DFT results

1. antimony impurity at the (101̄2)[12̄10] symmetric tilt boundary in hexagonal close-packed ruthenium, one solute atom per 0.69 nm²: RPBE (remark: the same calculation in r2SCAN missed its lab check) lowest segregation energy, referenced to a substitutional site in bulk Ru (negative values favour segregation) -0.38 eV